Compound	Space group	Functional	Remark	Result
AlB2-type YSi2(10-10) on BaSiO3(001)	-	r2SCAN+rVV10	this method failed a lab check: work of separation	separation work 0.602 J m-2
CoPt(100) on Cu3VS4(110)	-	r2SCAN+rVV10	this method failed a lab check: work of separation	separation work 1.79 J m-2
Os3Ni deposited on a-HfSiO4	-	r2SCAN with HSE06 band edges	a learned potential made the glass; doubtful	EF − Ev at the interface 4.12 eV
Pm-3m VTc(110) on Pna21 ZnCl2(010)	-	r2SCAN+rVV10	-	d_min (film–substrate) 2.36 Å; interface dipole potential 0.103 eV
NbIr3(110) on GaGeTe(0001)	-	r2SCAN+rVV10	-	d_min (film–substrate) 2.60 Å; interface dipole potential 0.490 eV
Pmc21 InGaN2(010) [wurtzite (10-10)] on Pna21 MgGeN2(010)	-	r2SCAN+rVV10 with HSE06 band edges	-	valence band offset Ev(InGaN2) − Ev(MgGeN2) 0.0586 eV; conduction band offset Ec(InGaN2) − Ec(MgGeN2) -2.51 eV
bilayer with InSe on top of HfS3	-	r2SCAN+rVV10	-	binding energy per unit area 14.1 meV Å⁻²; interface spacing 3.45 Å; interface dipole energy 0.0168 eV
R-3 CaPdF6(01-12) on R-3m Al4C3(0001)	-	r2SCAN+rVV10 with HSE06 band edges	-	valence band offset Ev(CaPdF6) − Ev(Al4C3) -2.94 eV; conduction band offset Ec(CaPdF6) − Ec(Al4C3) -0.648 eV
Ta(110)/YOF(0001) interface	-	r2SCAN+rVV10 with HSE06 band edges	this method failed a lab check: a barrier's change between two metals on one substrate	Ec − EF at the interface 2.38 eV; EF − Ev at the interface 4.28 eV
YF3(111) covered by W(110)	-	r2SCAN+rVV10	-	equilibrium interface separation deq 2.09 Å
kagome Fe3Sn2	R-3m	r2SCAN meta-GGA	-	work of adhesion at the interface with Zn(0001) calculated with the r2SCAN functional 1.53 J m-2; r2SCAN wetting ratio with Zn(0001) 1.967
ilmenite-type CaSnO3(01-12) on SrSnO3(010)	-	r2SCAN+rVV10	-	separation work 2.67 J m-2; d_min (film–substrate) 2.04 Å; interface dipole potential -0.703 eV
chalcopyrite MgGeP2	-	an optimally tuned hybrid (PBE-based)	-	tuned amount of Fock exchange in the short range 23.0 %; spread of the Wannier function used for tuning 2.94 Å²
Bi2TeO5(100) deposited on MoSe2(0001)	-	r2SCAN+rVV10 with HSE06 band edges	-	valence band offset Ev(Bi2TeO5) − Ev(MoSe2) -0.730 eV; conduction band offset Ec(Bi2TeO5) − Ec(MoSe2) 0.956 eV
Na(110) on Hf2Ge(112)	-	r2SCAN+rVV10	-	separation work 1.15 J m-2; d_min (film–substrate) 2.89 Å; CPD -0.777 eV
PtSi(100) on HfGeO4(112)	-	r2SCAN+rVV10	this method failed a lab check: work of separation	separation work 2.07 J m-2
ScAlN2(110) [wurtzite (10-10)] deposited on TiS3(001)	-	r2SCAN+rVV10 with HSE06 band edges	-	valence band offset Ev(ScAlN2) − Ev(TiS3) 0.181 eV; conduction band offset Ec(ScAlN2) − Ec(TiS3) 3.30 eV
Pnna BiTaO4(010) on Fm-3m Rb2S(111)	-	r2SCAN+rVV10	-	separation work 1.00 J m-2; d_min (film–substrate) 2.56 Å; interface dipole potential 1.50 eV
CaF2(111) on Sr4P2O(110)	-	r2SCAN+rVV10	-	separation work 0.320 J m-2; d_min (film–substrate) 2.56 Å; interface dipole potential -0.241 eV
AgLaOS(001) deposited on NiO(100)	-	r2SCAN+rVV10 with HSE06 band edges	-	valence band offset Ev(AgLaOS) − Ev(NiO) 1.40 eV; conduction band offset Ec(AgLaOS) − Ec(NiO) -0.836 eV
Fddd TiSi2(111) on P-3m1 SrMg2As2(0001), fit 4	-	r2SCAN+rVV10	this method failed a lab check: work of separation	separation work 0.999 J m-2
P-3m1 Ag2BaS2(0001) on R-3m Bi2Te2Se(0001)	-	r2SCAN+rVV10	-	separation work 0.527 J m-2; d_min (film–substrate) 2.85 Å; interface dipole potential 0.488 eV
MoTeSe on PtTe2	-	r2SCAN+rVV10 with HSE06 band edges	this method failed a lab check: barrier for holes	valence band offset Ev(PtTe2) − Ev(MoTeSe) 1.12 eV
tetragonal GeO2(100) deposited on LuNbO4(010)	-	r2SCAN+rVV10 with HSE06 band edges	-	valence band offset Ev(GeO2) − Ev(LuNbO4) -0.852 eV; conduction band offset Ec(GeO2) − Ec(LuNbO4) -2.31 eV
AgCuS(010) deposited on tetragonal BaTiO3(100)	-	r2SCAN+rVV10 with HSE06 band edges	-	valence band offset Ev(AgCuS) − Ev(BaTiO3) 1.01 eV; conduction band offset Ec(AgCuS) − Ec(BaTiO3) -1.15 eV
a-Y0.5Zr0.5O1.27N0.32/4H-SiC interface	-	r2SCAN with hybrid band edges	a learned potential made the glass	ΔEv (hole barrier) 1.42 eV
Li2O(110) covered by Ni(111)	-	r2SCAN+rVV10 with HSE06 band edges	-	Ec − EF at the interface 3.61 eV
SnTe(110) on CuGaS2(110), fit 2	-	r2SCAN+rVV10	-	separation work 0.362 J m-2; d_min (film–substrate) 2.64 Å; interface dipole potential -0.752 eV
GaN/In0.1875Al0.3125Ga0.5N on GaN(10−10)	-	HSE06+SOC	this method failed a lab check: barrier for holes	valence band offset Ev(GaN) − Ev(In0.1875Al0.3125Ga0.5N) 0.111 eV
SnSe(010) (Cmcm) on tetragonal BaTiO3(210)	-	r2SCAN+rVV10	-	d_min (film–substrate) 2.14 Å
δ-NbN(100)/CaB2O4(101) interface	-	r2SCAN+rVV10 with HSE06 band edges	this method failed a lab check: a barrier's change between two metals on one substrate	Ec − EF at the interface 2.24 eV; EF − Ev at the interface 4.98 eV
TiO2(100) (P42/mnm) on trigonal SiO2(10-11), fit 2	-	r2SCAN+rVV10	-	d_min (film–substrate) 1.65 Å